* a-InGaZnO4 (cooling rate 270 K/ps), O atom (bonded to 1 In, 1 Ga and 1 Zn; 3.85 Å from the defect) at an O vacancy holding one H (charge -1; as H on metal; the missing O was bonded to 1 In and 2 Ga; nearest metals Ga at 1.7 Å, Ga at 1.8 Å, In at 2.5 Å, Ga at 3.4 Å and Zn at 3.4 Å): HSE06 on r2SCAN geometries (remark: such values missed their lab check; a learned potential made the glass; metals trap two of the electrons, and in HSE06 such forms are almost never as stable as charge +1; includes a lasting rearrangement of the glass) quadrupole coupling C_Q of ¹⁷O 5.47 MHz